Calculated properties

Pd3Pt3Rh(10-11) slab (R-3), 11.4 Å film by SevenNet-0 (machine-learned potential) → surface energy 1.7 J/m²
BaO3(010) slab (Aea2), 7.1 Å film by GGA-PBEsol → surface energy 0.4 J/m²
YScTe3 (P21/m), (010) surface, 8.4 Å film by r²SCAN+rVV10+SOC (remark: doubtful: it includes the strain energy of another functional's geometry) → surface energy 0.7 J/m²
MgScPt (Pnma), (001) surface, 12.4 Å film by GGA-PBEsol → surface energy 1.4 J/m²